Computed values

1. trigonal Cu3Y3SeS5 [P31m, no. 157]: PET-OMat-S (machine-learned potential) elastic stiffness constant C11 60.71 GPa, elastic stiffness constant C12 47.34 GPa, elastic stiffness constant C13 45.97 GPa, elastic stiffness constant C33 50.22 GPa, elastic stiffness constant C44 -8.00 GPa
2. tetragonal K2CdSiSe4 [I-4, no. 82]: GGA-PBEsol elastic stiffness constant C11 54.23 GPa, elastic stiffness constant C12 20.00 GPa, elastic stiffness constant C13 18.41 GPa, elastic stiffness constant C33 21.91 GPa, elastic stiffness constant C44 10.59 GPa
3. cubic RbNaS [F-43m, no. 216]: r²SCAN elastic stiffness constant C11 37.82 GPa, elastic stiffness constant C12 13.20 GPa, elastic stiffness constant C44 -3.65 GPa
4. tetragonal BiSeO [I4/mmm, no. 139]: SevenNet-0 (machine-learned potential) elastic stiffness constant C11 98.50 GPa, elastic stiffness constant C12 66.20 GPa, elastic stiffness constant C13 46.81 GPa, elastic stiffness constant C33 71.80 GPa, elastic stiffness constant C44 -3.10 GPa
5. tetragonal BaGaN [P4/nmm, no. 129]: MACE-MPA-0 (machine-learned potential) (remark: doubtful: the cell is unstable against strain in DFT) elastic stiffness constant C11 56.89 GPa, elastic stiffness constant C12 22.78 GPa, elastic stiffness constant C13 21.28 GPa, elastic stiffness constant C33 115.2 GPa, elastic stiffness constant C44 -17.81 GPa
6. rhombohedral Ba2Pt2Zn [R-3m, no. 166]: HSE elastic stiffness constant C11 60.26 GPa, elastic stiffness constant C12 22.56 GPa, elastic stiffness constant C13 3.54 GPa, elastic stiffness constant C33 22.04 GPa, elastic stiffness constant C44 -2.76 GPa
7. cubic ScRhS [F-43m, no. 216]: MACE-MPA-0 (machine-learned potential) elastic stiffness constant C11 119.8 GPa, elastic stiffness constant C12 120.5 GPa, elastic stiffness constant C44 -5.03 GPa
8. MgSrNF [R3m]: PET-MAD-S 1.6 (machine-learned potential) elastic stiffness constant C11 123.2 GPa, elastic stiffness constant C12 25.82 GPa, elastic stiffness constant C13 -9.49 GPa, elastic stiffness constant C33 13.24 GPa, elastic stiffness constant C44 -11.95 GPa